Calculated properties

At the r2SCAN with HSE06 band edges level, a Cd-on-S antisite (Cd_S) in orthorhombic Cd4OS3 [No. 31] (2a site at x = 0, y = 0.15, z = 0.61, growth conditions giving the lowest defect formation energy) (remark: further charges may be stable) shows a defect formation energy with E_F halfway between the VBM and CBM of 0.28 eV. At the r2SCAN with HSE06 band edges level, a W interstitial (W_i) in hexagonal Tb3WO6(BO3) [No. 173] (remark: further charges may be stable; 4f levels left out) shows a (+2/+3) CTL above the VBM of 3.44 eV, a (+2/+3) CTL below the CBM of 1.42 eV, a (+1/+2) CTL above the VBM of 4.04 eV, a (+1/+2) CTL below the CBM of 0.82 eV, a (0/+1) CTL above the VBM of 4.37 eV and a (0/+1) CTL below the CBM of 0.50 eV. According to r²SCAN, hexagonal Ho5Tl3 [No. 193] (remark: 4f levels left out) has an E_hull of 12 meV per atom. At the r²SCAN level, the 197Au Mössbauer resonance in hexagonal LaAu2Ga3 [No. 191] shows an Au quadrupole splitting of -1.42 mm/s, a V_zz at the Au nucleus of -13.4 ×10²¹ V/m² and an asymmetry parameter of the electric field gradient at Au of 0.00. At the r2SCAN + SOC level, orthorhombic Sr4Bi2S [No. 64] (remark: The undoped crystal's own electrons and holes change the coefficient by 10 μV/K or more up to 10¹⁸ per cm³ at 900 K, and the second set's often at heavier doping and lower temperature too. Those values hang on the gap, and on giving electrons and holes the same relaxation time. r2SCAN usually makes a gap too narrow. HSE06 gives these bands a gap of 0.62 eV) shows an undoped electrical conductivity over relaxation time along the c axis at 300 K of 2.7e-06 ×10¹⁸ per Ω m s. According to GW (G₀W₀@HSE06), monoclinic Cu2CdSnTeSe3 [No. 8] has a calculated minimum vertical gap between the valence and conduction bands of 0.80 eV. According to r2SCAN+rVV10, monoclinic La6CAs2 [No. 14] has a plasma frequency ω_p of 1.09 eV, an rms band velocity at the Fermi level of 1.60 ×10⁵ m/s, a ρ·λ of 69.3 ×10⁻¹⁶ Ω m², a minimum plasma frequency of 0.92 eV, a maximum plasma frequency of 1.24 eV and a ρλ product along the best axis of 54.9 ×10⁻¹⁶ Ω m². At the r²SCAN level, BaCa2MgNi [P4/mmm] shows a V_zz at the Ba nucleus of 1.28 ×10²¹ V/m², a Ba quadrupolar coupling magnitude of 7.31 MHz, a highest ν_NQR(Ba) of 3.66 MHz, a V_zz at the Ca nucleus of -4.15 ×10²¹ V/m² and an asymmetry parameter of the electric field gradient at Ca of 0.01. According to r²SCAN, tetragonal CaPtZnSi2 [No. 119] has a V_zz at the Si nucleus of 0.30 ×10²¹ V/m² and an asymmetry parameter of the electric field gradient at Si of 0.48. At the r²SCAN level, orthorhombic LaAuOTe [No. 67] shows a vibrational free energy at 200 K of -4 meV per atom. According to r2SCAN + SOC, monoclinic LaFeC [No. 12] has an orbital magnetic moment of lanthanum with spins along [102] of 0.000 μ_B, an orbital magnetic moment of iron with spins along [102] of 0.044 μ_B, an orbital magnetic moment of carbon with spins along [102] of 0.001 μ_B, a La orbital moment for magnetization along [−0.13 0 1] of -0.004 μ_B, a Fe orbital moment for magnetization along [−0.13 0 1] of 0.054 μ_B and a C orbital moment for magnetization along [−0.13 0 1] of -0.002 μ_B. At the r²SCAN level, hexagonal Hf3MnAl3Si2 [No. 189] (remark: With all its spins parallel, the crystal lies 39 meV per spin above this order in r2SCAN, which is far less than in the model. So its spins don't follow the model, and none of these values can be relied on) shows an average spin moment m_s per Mn site including the moments it induces of 1.06 μ_B.